Task: estimate the DD-RSH-CAM result for a Rh-for-Zr substitution in t-O$_2$Zr (remark: further charges may be stable).
Answer: (3-/1-) defect level above the top of the valence band 4.19 eV and (3-/1-) defect level below the bottom of the conduction band 2.47 eV

Q: What does HSE06 give for a W self-interstitial in Ag$_6$O$_{20}$Te$_4$W$_3$ in C2/c, monoclinic?
A: The (0/1+) defect level above the top of the valence band is 2.12 eV, the (0/1+) defect level below the bottom of the conduction band is 1.77 eV, the (1-/0) defect level above the top of the valence band is 2.67 eV and the (1-/0) defect level below the bottom of the conduction band is 1.22 eV.

Q: What does DD-RSH-CAM give for an Al-for-Zn substitution in CdMg$_2$Te$_5$Zn$_2$ in I$\bar{4}$m2, tetragonal?
A: The (1-/1+) defect level above the top of the valence band is 2.60 eV and the (1-/1+) defect level below the bottom of the conduction band is 0.29 eV.

Q: What does DD-RSH-CAM give for a N vacancy defect in NO$_3$PSr$_2$ in Pnma, orthorhombic?
A: The (1+/2+) defect level above the top of the valence band is 1.38 eV and the (1+/2+) defect level below the bottom of the conduction band is 5.30 eV.

Q: What does HSE06 give for a Ca self-interstitial in perovskite CaS$_3$Zr in Pnma, orthorhombic (remark: further charges may be stable)?
A: The (1+/2+) defect level above the top of the valence band is 2.01 eV, the (1+/2+) defect level below the bottom of the conduction band is 0.01 eV, the (0/1+) defect level above the top of the valence band is 2.03 eV and the (0/1+) defect level below the bottom of the conduction band is 0.00 eV.

Task: estimate the r2SCAN with HSE06 band edges result for a W vacancy defect in N$_3$WY in C2/c, monoclinic (remark: further charges may be stable).
Answer: (2-/1-) defect level above the top of the valence band 2.83 eV, (2-/1-) defect level below the bottom of the conduction band 0.54 eV, (3-/2-) defect level above the top of the valence band 3.34 eV and (3-/2-) defect level below the bottom of the conduction band 0.04 eV

Q: What does r2SCAN with HSE06 band edges give for a Pt-for-La substitution in hexagonal La$_2$O$_3$ in P$\bar{3}$m1, trigonal (remark: further charges may be stable)?
A: The (3-/1-) defect level above the top of the valence band is 3.33 eV and the (3-/1-) defect level below the bottom of the conduction band is 1.96 eV.

Q: What does HSE06 give for a Bi-for-Pb substitution in PX-phase O$_3$PbTi (remark: further charges may be stable)?
A: The (0/1+) defect level above the top of the valence band is 3.37 eV and the (0/1+) defect level below the bottom of the conduction band is 0.14 eV.

Task: estimate the r2SCAN+rVV10 with HSE06 band edges result for a P vacancy defect in C$_2$H$_{10}$N$_2$O$_6$P$_2$Zn$_2$ in P2$_1$/c, monoclinic.
Answer: (1+/2+) defect level above the top of the valence band 0.71 eV, (1+/2+) defect level below the bottom of the conduction band 6.39 eV, (0/1+) defect level above the top of the valence band 1.04 eV, (0/1+) defect level below the bottom of the conduction band 6.05 eV, (1-/0) defect level above the top of the valence band 2.82 eV and (1-/0) defect level below the bottom of the conduction band 4.28 eV

Q: What does HSE06 give for H at an interstitial site in BFN$_2$Sr$_2$ in Pnma, orthorhombic?
A: The (1-/1+) defect level above the top of the valence band is 2.24 eV and the (1-/1+) defect level below the bottom of the conduction band is 1.50 eV.

Q: What does DD-RSH-CAM give for a Zn-for-Cu substitution in Cu$_3$PSe$_4$ in Pmn2$_1$, orthorhombic (site 2a at 0 0.15 0) (remark: further charges may be stable)?
A: The (1-/1+) defect level above the top of the valence band is 1.24 eV and the (1-/1+) defect level below the bottom of the conduction band is 0.03 eV.

Task: estimate the HSE06 result for a Sb-for-Si substitution in AgBa$_2$Si$_3$ in Fddd, orthorhombic (site 16f at 0.12 0.47 0.12).
Answer: (0/1+) defect level above the top of the valence band 0.16 eV and (0/1+) defect level below the bottom of the conduction band 0.01 eV